Simulation summary

Task: estimate the r²SCANh result for Ge11 O24 Pt1 [C2].
Answer: formation energy -1.7 eV/atom

Q: What does r²SCAN+U give for interstitial hydrogen (H_i) in Li1 Mn1 O9 P3 [P212121]?
A: The binding energy of one added H atom is -2.57 eV, the volume that one added H atom takes up is 3.3 Å³ and the change of the cell's net moment with one H atom added is 1 μB.